First-principles data

With r²SCAN, we obtain for Hf2CoNi2Si4 (space group Imm2) (6 GPa) a density of electronic states g(E) within roughly 0.2 eV on either side of the Fermi level of 0.410 states/eV per atom.
Calculations on Pt3SSe5 (space group P3m1) ((0001) plane strained biaxially by +3%) with LDA+SOC yield a density of electronic states g(E) within roughly 0.2 eV on either side of the Fermi level of 0.232 states/eV per atom.
With GGA-PBEsol, we obtain for fluorite-type NiSi2 (under uniaxial strain of -3% in the [001] direction) a density of electronic states g(E) within roughly 0.2 eV on either side of the Fermi level of 0.294 states/eV per atom, a ⟨vF⟩ of 6.470 10⁵ m/s, a strain energy Es of 3.294 meV/atom and a σ (uniaxial, tension positive) of -2.777 GPa.
Calculations on MnFeTe2 (space group P-3m1) (-1% uniaxial strain along [0001]) with GGA-PBE (remark: doubtful) yield a density of electronic states g(E) within roughly 0.2 eV on either side of the Fermi level of 0.472 states/eV per atom and a spin polarization P close to the Fermi level of 40.21 %.
Calculations on MoSiC2 (space group P3m1) with GGA-PBE yield a density of electronic states g(E) within roughly 0.2 eV on either side of the Fermi level of 0.452 states/eV per atom.
Calculations on La2FeScO6 (space group P4/mmm) (at 20 GPa) with GGA-PBE yield a density of electronic states g(E) within roughly 0.2 eV on either side of the Fermi level of 0.348 states/eV per atom, a spin polarization P close to the Fermi level of -79.49 % and a largest atomic spin magnetic moment of 1.927 μB.
Calculations on BaSrGa4 (space group Pmmm) (on the lattice of BaCaGa4) with GGA-PBEsol yield a density of electronic states g(E) within roughly 0.2 eV on either side of the Fermi level of 0.520 states/eV per atom.
Calculations on 1T-TaSe2 with optB88-vdW yield a density of electronic states g(E) within roughly 0.2 eV on either side of the Fermi level of 0.567 states/eV per atom and a ⟨vF⟩ of 4.760 10⁵ m/s.
With GGA-PBEsol, we obtain for CoPtAl5 (space group Cm) a density of electronic states g(E) within roughly 0.2 eV on either side of the Fermi level of 0.411 states/eV per atom.
With LDA, we obtain for antiperovskite Co3GaN a density of electronic states g(E) within roughly 0.2 eV on either side of the Fermi level of 0.885 states/eV per atom, a spin polarization P close to the Fermi level of -10.98 % and a largest atomic spin magnetic moment of 0.637 μB.
With PBEsol+U, we obtain for GdPtHgMg (space group F-43m) a density of electronic states g(E) within roughly 0.2 eV on either side of the Fermi level of 0.565 states/eV per atom, a ⟨vF⟩ of 6.937 10⁵ m/s, a spin polarization P close to the Fermi level of 1.57 % and a largest atomic spin magnetic moment of 7.080 μB.
With GGA-PBE, we obtain for NbSe2 (space group I41/amd) a density of electronic states g(E) within roughly 0.2 eV on either side of the Fermi level of 0.413 states/eV per atom.
With GGA-PBE, we obtain for Ga4AlAs2Sb3 (space group R3m) (remark: doubtful) a density of electronic states g(E) within roughly 0.2 eV on either side of the Fermi level of 0.030 states/eV per atom.
Calculations on InGaNSb (space group P3m1) (-1% biaxial strain in the (0001) plane) with GGA-PBEsol yield a density of electronic states g(E) within roughly 0.2 eV on either side of the Fermi level of 0.229 states/eV per atom and a mean biaxial stress (tension positive) of -1.263 GPa.
With GGA-PBE, we obtain for TiAs (space group Fm-3m) ((001) plane strained biaxially by -1.5%) a density of electronic states g(E) within roughly 0.2 eV on either side of the Fermi level of 0.770 states/eV per atom, a ⟨vF⟩ of 4.382 10⁵ m/s, a strain energy Es of 7.665 meV/atom and a mean biaxial stress (tension positive) of -4.946 GPa.
Calculations on BaAlGe (space group P-6m2) with r²SCAN yield a density of electronic states g(E) within roughly 0.2 eV on either side of the Fermi level of 0.479 states/eV per atom and a ⟨vF⟩ of 4.857 10⁵ m/s.
Calculations on Pb3GeSn2 (space group I-4m2) (3 GPa) with PBE+D3(BJ) yield a density of electronic states g(E) within roughly 0.2 eV on either side of the Fermi level of 0.172 states/eV per atom.
With rev-vdW-DF2, we obtain for simple cubic Bi a density of electronic states g(E) within roughly 0.2 eV on either side of the Fermi level of 0.571 states/eV per atom and a ⟨vF⟩ of 16.46 10⁵ m/s.
Calculations on AgCuSn8 (space group C222) with GGA-PBE yield a density of electronic states g(E) within roughly 0.2 eV on either side of the Fermi level of 0.444 states/eV per atom.
With r2SCAN+rVV10, we obtain for Al4PbSi (space group R3m) a density of electronic states g(E) within roughly 0.2 eV on either side of the Fermi level of 0.377 states/eV per atom.
With r²SCAN, we obtain for MgSc2Ga2 (space group P4/mbm) (+1.5% biaxial strain in the (001) plane) a density of electronic states g(E) within roughly 0.2 eV on either side of the Fermi level of 0.672 states/eV per atom.
With LDA, we obtain for HfZrVS6 (space group P3m1) (on the lattice of HfZrVSe6) a density of electronic states g(E) within roughly 0.2 eV on either side of the Fermi level of 0.347 states/eV per atom, a spin polarization P close to the Fermi level of 91.39 % and a largest atomic spin magnetic moment of 1.119 μB.
Calculations on Rb (space group Im-3m) with WC yield a density of electronic states g(E) within roughly 0.2 eV on either side of the Fermi level of 0.896 states/eV per atom and a ⟨vF⟩ of 7.358 10⁵ m/s.
With GGA-PBE, we obtain for FeIr2Ni (space group P4/mmm) a density of electronic states g(E) within roughly 0.2 eV on either side of the Fermi level of 1.192 states/eV per atom, a ⟨vF⟩ of 3.118 10⁵ m/s and a largest atomic spin magnetic moment of 2.751 μB.
With PW91, we obtain for Pt3Zn3AlPb (space group Amm2) a density of electronic states g(E) within roughly 0.2 eV on either side of the Fermi level of 0.278 states/eV per atom.
Calculations on Mo2CoNiSi2 (space group R-3m) with GGA-PBEsol yield a density of electronic states g(E) within roughly 0.2 eV on either side of the Fermi level of 0.906 states/eV per atom, a spin polarization P close to the Fermi level of 18.94 % and a largest atomic spin magnetic moment of 1.002 μB.
With optB86b-vdW, we obtain for ordered Ta0.5Nb0.5As0.5P0.5 (space group Imm2) ((010) plane strained biaxially by -1.2%) a density of electronic states g(E) within roughly 0.2 eV on either side of the Fermi level of 0.170 states/eV per atom, a ⟨vF⟩ of 3.473 10⁵ m/s, a strain energy Es of 4.056 meV/atom and a mean biaxial stress (tension positive) of -3.294 GPa.
With revPBE, we obtain for BaYSiH (space group P-6m2) (remark: doubtful) a density of electronic states g(E) within roughly 0.2 eV on either side of the Fermi level of 0.067 states/eV per atom.
Calculations on B2 TiRu (space group Pm-3m) (-2.4% uniaxial strain along [110]) with r²SCAN yield a density of electronic states g(E) within roughly 0.2 eV on either side of the Fermi level of 0.224 states/eV per atom, a ⟨vF⟩ of 7.520 10⁵ m/s, a strain energy Es of 7.517 meV/atom and a σ (uniaxial, tension positive) of -6.600 GPa.
Calculations on rock-salt ZrN (space group Fm-3m) (+3% biaxial strain in the (001) plane) with GGA-PBE yield a density of electronic states g(E) within roughly 0.2 eV on either side of the Fermi level of 0.355 states/eV per atom, a ⟨vF⟩ of 9.498 10⁵ m/s, a strain energy Es of 35.92 meV/atom and a mean biaxial stress (tension positive) of 14.64 GPa.
With GGA-PBE, we obtain for FeCo9 (space group Amm2) (under uniaxial strain of -2% in the [010] direction) a density of electronic states g(E) within roughly 0.2 eV on either side of the Fermi level of 0.935 states/eV per atom, a spin polarization P close to the Fermi level of -65.25 %, a largest atomic spin magnetic moment of 2.493 μB, a strain energy Es of 3.614 meV/atom and a σ (uniaxial, tension positive) of -5.463 GPa.
Calculations on YbPd2Pb2 (space group I4/mmm) (3 GPa) with PW91 (remark: doubtful: the average over energy may be far from the value at the Fermi level itself, and can even change the other way) yield a density of electronic states g(E) within roughly 0.2 eV on either side of the Fermi level of 1.072 states/eV per atom.